Computed values

ωB97M-V//ωB97X-D3(BJ) gives the gas-phase dissociation W(CO)5(NCMe)⁻ (in loosely held pieces) → W(CO)5⁻ + MeCN (NCMe: acetonitrile) (remark: not checked against measurements) a ΔE of dissociation at 0 K of 0.35 eV.

ωB97M-V//ωB97X-D3(BJ) gives the gas-phase dissociation BMe2(NEt2)⁺ → BMe2 + NEt2⁺ (rearranged) (remark: not checked against measurements) a ΔE of dissociation at 0 K of 2.17 eV.

ωB97M-V//ωB97X-D3(BJ) gives the gas-phase dissociation TaCl4(OSiMe3)⁻ → TaCl3(OSiMe3)⁻ + Cl (remark: not checked against measurements; far from the other functionals; spin-contaminated) a ΔE of dissociation at 0 K of 4.47 eV.

ωB97M-V//ωB97X-D3(BJ) gives the gas-phase dissociation Ru(OH)2⁻ → Ru(OH) + OH⁻ (remark: not checked against measurements) a ΔE of dissociation at 0 K of 3.74 eV.

ωB97M-V//ωB97X-D3(BJ) gives the gas-phase dissociation WCp(CO)2(NO)⁺ → WCp(CO)(NO)⁺ + CO (remark: not checked against measurements; far from the other functionals) a ΔE of dissociation at 0 K of 2.03 eV.

ωB97M-V//ωB97X-D3(BJ) predicts that the gas-phase dissociation HfF4(SMe2)⁻ (in loosely held pieces) → HfF4⁻ + Me2S (remark: not checked against measurements) has a ΔE of dissociation at 0 K of 1.06 eV.

ωB97M-V//ωB97X-D3(BJ) gives gas-phase elimination of the GeH3⁻ anion from Ta(GeH3)Cl4⁻ to leave TaCl4 (remark: not checked against measurements) a ΔE of dissociation at 0 K of 2.61 eV.

ωB97M-V//ωB97X-D3(BJ) predicts that the gas-phase dissociation NbEtCl4⁻ → NbCl4 + C2H5⁻ (remark: not checked against measurements) has a ΔE of dissociation at 0 K of 4.61 eV.